Computed values

Compound & Symmetry & Case & Method & Result \\
\hline
Ag2GeO3(100) surface & Pmmn, no. 59 & 9.1 Å film & DFT-PBE & work function φ 5.33 eV \\
Cs4CdAsP & R3m & (11-20) surface, 15.5 Å film & HSE06@PBE & EA 1.76 eV \\
1T-PtSSe & - & - & PBE+D3(BJ) & a-axis lattice constant 3.679 Å; unit-cell parameter c 4.692 Å; density 9.243 g/cm^3; mean nearest-neighbour distance 2.453 Å; mean layer spacing 4.692 Å \\
VMoB4 & Pmmm & W substituting for V, 1 in 4 & DFT-PBEsol & a-axis lattice constant 3.028 Å; b-axis length 3.130 Å; unit-cell parameter c 5.248 Å; avg. dopant–NN distance (12 neighbors) 2.364 Å; change in cell volume per atom 1.480 % \\